the aqueous cleavage of the B-N bond of B(NH2)2-NHB(NH2)2 (a cluster model of boron nitride) by HF2⁻, 3 further explicit waters, etchant at 1 mol/L, associative path by LC-ωPBE-D3(BJ)/SMD//B3LYP-D4 (remark: this method missed its lab check; in ωB97M-V/SMD it lies below a neighboring minimum, so is no barrier from that side) => Gibbs energy ΔG of transition state 2 (transfer of hydrogen) relative to the infinitely separated reactants at 25 °C 49.3 kJ mol⁻¹, ΔG‡ for H transfer via TS3 measured from the separated reactants at 25 °C 44.9 kJ mol⁻¹
aqueous-phase acidic hydrolysis of the silicon–nitrogen bond by H₃O⁺ in silicon nitride modeled as the Si(NH₂)₂(OH)-NHSiH₃ cluster, 4 additional explicit H₂O, etchant at 1 mol L⁻¹, associative reaction path by ωB97M-V/SMD//B3LYP-D4 (remark: this method missed its lab check; in ωB97M-V/SMD it lies below a neighboring minimum, so is no barrier from that side) => Gibbs energy ΔG of transition state 2 (transfer of hydrogen) relative to the infinitely separated reactants at 25 °C -15.3 kJ mol⁻¹, Gibbs free energy of TS3 (2 H transfers) relative to the separated reactants at 25 °C -9.9 kJ mol⁻¹
aqueous cleavage of the Sn-O bond of Sn(CH3)(OH)2-OSn(OH)2CH3 (a cluster model of a tin-oxo resist) by oxalic acid, pathway with the entering group first bound to the metal, at 1 M etchant with 3 more explicit waters by ωB97M-V/SMD//B3LYP-D4 (remark: this method missed its lab check; the vibrations don't confirm a saddle; includes the metal's uptake of water; the metal may hold too few waters; forms with a further bridge, which can be much lower, were left out) => G_rel(TS2) at 25 °C (Sn–O bond making, isolated reactants = 0) -40.3 kJ mol⁻¹
wet-etch step in which aqueous OH⁻ breaks the Ge-Si bond of the SiGe cluster model GeH(SiH₃)F-SiH₃, 3 additional explicit H₂O, etchant at 1 mol L⁻¹, associative reaction path by ωB97M-V/SMD//B3LYP-D4 (remark: this method missed its lab check) => G_rel(TS2) at 25 °C (Ge–Si bond rupture, isolated reactants = 0) 100.0 kJ mol⁻¹
wet-etch step in which aqueous OH⁻ breaks the Si-N bond of the SiCN cluster model SiF₃-NHCH₃, 3 additional explicit H₂O, etchant at 1 mol L⁻¹, associative reaction path by ωB97M-V/C-PCM//B3LYP-D4 (remark: this method missed its lab check; in ωB97M-V/SMD it lies below a neighboring minimum, so is no barrier from that side) => TS2 free energy vs. free reactants (2 H transfers, 25 °C) 7.0 kJ mol⁻¹
the aqueous cleavage of the Si-Si bond of SiH2-Si on an edge of a ten-atom cage cut from silicon and capped with H, as on a (100) face (a cluster model of silicon) by HF, 3 further explicit waters, etchant at 1 mol/L, associative path by r2SCAN-D4/SMD//B3LYP-D4 (remark: this method missed its lab check; no saddle was found, so a constrained structure stands in for it) => Gibbs free energy of TS2 (Si–Si bond cleavage) relative to the separated reactants at 25 °C 97.6 kJ mol⁻¹
scission of the germanium–oxygen bond in Ge(OH)₃-OSiH₃ (a molecular model for the oxide of SiGe) by HF in water, 2 additional explicit H₂O, etchant at 1 mol L⁻¹, associative reaction path by r2SCAN-D4/SMD//B3LYP-D4 (remark: this method missed its lab check; in ωB97M-V/SMD it lies below a neighboring minimum, so is no barrier from that side) => Gibbs energy ΔG of transition state 2 (transfer of hydrogen) relative to the infinitely separated reactants at 25 °C 8.7 kJ mol⁻¹
the aqueous cleavage of the Si-O bond of Si(OSiH3)(CH3)2-OSiH3 (a cluster model of a low-k organosilicate) by HF with H3PO4, 3 further explicit waters, etchant at 1 mol/L, its parts already together, associative path by ωB97M-V/SMD//B3LYP-D4 (remark: this method missed its lab check; in ωB97M-V/SMD it lies below a neighboring minimum, so is no barrier from that side) => Gibbs free energy of TS2 (Si–O bond cleavage with H transfer) relative to the separated reactants at 25 °C 79.4 kJ mol⁻¹
oxidation by aqueous peracetic acid (PAA) of the Ge–Ge bond in germanium modeled as a Ge(OH)F₂–GeH₃ cluster, stepwise oxidative pathway, 1 M etchant, 3 added explicit waters by LC-ωPBE-D3(BJ)/SMD//B3LYP-D4 (remark: this method missed its lab check; in ωB97M-V/SMD it lies below a neighboring minimum, so is no barrier from that side) => Gibbs energy ΔG of transition state 2 (transfer of hydrogen) relative to the infinitely separated reactants at 25 °C 58.3 kJ mol⁻¹
the aqueous oxidation of the Cd-S bond of Cd(OH)(H2O)2-SH (a cluster model of CdS) by H2O2, 3 further explicit waters, etchant at 1 mol/L, multistep oxidation by ωB97M-V/SMD//B3LYP-D4 (remark: this method missed its lab check; probably too high, as this functional overestimates saddles with a long O-O bond; includes the metal's uptake of water; the metal may hold too few waters) => free energy of the second transition state (formation of the S-O bond, cleavage of the Cd-S and O-O bonds and hydrogen transfer) with respect to the isolated reactants at 25 °C 120.0 kJ mol⁻¹
the aqueous cleavage of the Si-N bond of Si(NH2)3-NH2 (a cluster model of silicon nitride) by OH⁻, 1 further explicit water, etchant at 1 mol/L, associative path by DLPNO-CCSD(T)/CBS//B3LYP-D4 plus ωB97M-V/SMD solvation (remark: this method missed its lab check; in ωB97M-V/SMD it lies below a neighboring minimum, so is no barrier from that side; with so few waters the separated reactants lie too high, so the etchant seems too reactive) => Gibbs energy ΔG of transition state 2 (transfer of hydrogen) relative to the infinitely separated reactants at 25 °C 31.6 kJ mol⁻¹
aqueous Si-Ge scission with F⁻ as the etching species (SiH₂(GeH₃)-GeH₃ cluster for SiGe), 2 additional explicit H₂O, etchant at 1 mol L⁻¹, associative reaction path by DLPNO-CCSD(T)/CBS//B3LYP-D4 plus ωB97M-V/SMD solvation (remark: this method missed its lab check; no saddle was found, so a constrained structure stands in for it; in ωB97M-V/SMD it lies below a neighboring minimum, so is no barrier from that side) => G_rel(TS2) at 25 °C (Si–Ge bond rupture, isolated reactants = 0) 53.7 kJ mol⁻¹
aqueous oxidation of the Si-Si bond of SiH3-SiH3 (a cluster model of silicon) by H2O2 with HCl, 3 additional explicit water molecules, 1 M preassociated etchant, stepwise oxidation by r2SCAN-D4/SMD//B3LYP-D4 (remark: this method missed its lab check; in ωB97M-V/SMD it lies below a neighboring minimum, so is no barrier from that side) => G(TS2) − G(separated reactants) at 25 °C (TS2: Si–O formation, Si–Si and O–O cleavage) 110.4 kJ mol⁻¹
aqueous cleavage of the Si-B bond of SiH2(OH)-BH3⁻ (a cluster model of boron-doped silicon) by HF2⁻ with NH4⁺, extra explicit H2O: 3, etchant: 1 mol/L, preassociated, pathway: direct, no adduct by LC-ωPBE-D3(BJ)/SMD//B3LYP-D4 (remark: this method missed its lab check; no saddle was found, so a constrained structure stands in for it) => second-transition-state Gibbs free energy relative to the reactant asymptote, Si-F forms and Si-B breaks, 25 °C 49.6 kJ mol⁻¹
aqueous-phase acidic hydrolysis of the silicon–nitrogen bond by H₃O⁺ in silicon nitride modeled as the Si(NHSiH₃)(OH)₂-NHSiH₃ cluster, 3 additional explicit H₂O, etchant at 1 mol L⁻¹, associative reaction path by LC-ωPBE-D3(BJ)/SMD//B3LYP-D4 (remark: this method missed its lab check; in ωB97M-V/SMD it lies below a neighboring minimum, so is no barrier from that side) => Gibbs energy ΔG of transition state 2 (transfer of hydrogen) relative to the infinitely separated reactants at 25 °C 28.7 kJ mol⁻¹
B–O bond cleavage in B(OH)₂-OSi(OH)₃ (a borosilicate glass cluster model) by HF₂⁻ in aqueous solution, 6 additional explicit H₂O, etchant at 1 mol L⁻¹, associative reaction path by ωB97M-V/SMD//B3LYP-D4 (remark: this method missed its lab check; in ωB97M-V/SMD it lies below a neighboring minimum, so is no barrier from that side) => Gibbs energy ΔG of transition state 2 (transfer of hydrogen) relative to the infinitely separated reactants at 25 °C 11.5 kJ mol⁻¹
the aqueous cleavage of the Ti-O bond of TiF3-OSi(OH)3 (a cluster model of a silicate of Ti) by HF, 3 further explicit waters, etchant at 1 mol/L, a path on which the metal first binds the new group by LC-ωPBE-D3(BJ)/SMD//B3LYP-D4 (remark: this method missed its lab check; in ωB97M-V/SMD it lies below a neighboring minimum, so is no barrier from that side; includes the metal's uptake of water; the metal may hold too few waters; forms with a further bridge, which can be much lower, were left out) => Gibbs energy ΔG of transition state 2 (transfer of hydrogen) relative to the infinitely separated reactants at 25 °C -33.7 kJ mol⁻¹
hydrolytic cleavage of the silicon–oxygen bond of the SiO₂ model compound Si(OH)₂F-OSi(OH)₃ by H2O in an aqueous medium, +6 explicit H2O, pure H2O, associative by LC-ωPBE-D3(BJ)/SMD//B3LYP-D4 (remark: this method missed its lab check; in ωB97M-V/SMD it lies below a neighboring minimum, so is no barrier from that side) => Gibbs energy ΔG of transition state 2 (transfer of hydrogen) relative to the infinitely separated reactants at 25 °C 27.8 kJ mol⁻¹, Gibbs free energy change at 25 °C on going from the separated reactants to transition state 4 (breaking of the Si-O bond) 40.0 kJ mol⁻¹
Si-H bond of Si(SiH₃)₂F-H, a model cluster for silicon, oxidized by aqueous H₂O₂ in the presence of NH₃, 3 additional explicit water molecules, 1 M preassociated etchant, stepwise oxidation by ωB97M-V/C-PCM//B3LYP-D4 (remark: this method missed its lab check; probably too high, as this functional overestimates saddles with a long O-O bond) => TS2 free energy at 25 °C referenced to infinitely separated reactants (H-O bond making, Si-H and O-O bond breaking) 69.7 kJ mol⁻¹
Si–Cl bond cleavage in SiH₃-Cl by HF in aqueous solution, 3 additional explicit H₂O, etchant at 1 mol L⁻¹, associative reaction path by DLPNO-CCSD(T)/CBS//B3LYP-D4 plus ωB97M-V/SMD solvation (remark: this method missed its lab check; no saddle was found, so a constrained structure stands in for it) => G_rel(TS2) at 25 °C (Si–Cl bond rupture, isolated reactants = 0) 19.2 kJ mol⁻¹
aqueous hydrolysis of the Si-O bond of Si(OH)₃-OPO(OH)₂ (a cluster model of phosphosilicate glass) assisted by NH₃, 3 additional explicit H₂O, etchant at 1 mol L⁻¹, associative reaction path by PBE0-D3(BJ)/SMD//B3LYP-D4 (remark: this method missed its lab check; in ωB97M-V/SMD it lies below a neighboring minimum, so is no barrier from that side) => G_rel(TS2) at 25 °C (Si–O bond rupture, isolated reactants = 0) -19.6 kJ mol⁻¹
breaking of the Si–O bond of Si(OH)₂–O by HF accompanied by HCl in aqueous solution, in the Si(OH)₂O(SiH₂O) ring representing strained SiO₂, associative route in 1 M pre-associated etchant with 3 extra explicit solvent waters by ωB97M-V/C-PCM//B3LYP-D4 (remark: this method missed its lab check; no saddle was found, so a constrained structure stands in for it; in ωB97M-V/SMD it lies below a neighboring minimum, so is no barrier from that side) => Gibbs free energy of TS2 (Si–O bond cleavage with H transfer) relative to the separated reactants at 25 °C -22.4 kJ mol⁻¹